Computed values

niobium vanadium telluride (NbV2Te6) (C2/m) | r²SCAN+rVV10 | volume: 26.1 Å³ per atom
YCo4Ga8 (I4/mmm) | r²SCAN | volume: 14.2 Å³ per atom